First-principles data

When CdHg2Be2O5 [R3m] is calculated with GGA-PBEsol, the E_form is -1.16 eV atom⁻¹.
When ordered Mg0.75Hg0.25S [Cmmm] (+3.6% shear strain between [100] and [010]) is calculated with HSE (remark: without LO-TO splitting), the highest phonon wavenumber at q = 0 (without LO–TO splitting) is 321 1/cm.
When V2O [P-3m1] (on the lattice of Ti2O) is calculated with GGA-PBEsol, the lowest zone-centre optic mode frequency (negative when imaginary) is -76.68 1/cm.
When LiIn2AlCl6 [Fm-3m] is calculated with DFT-LDA, the cell volume per atom is 21.2 Å^3/atom.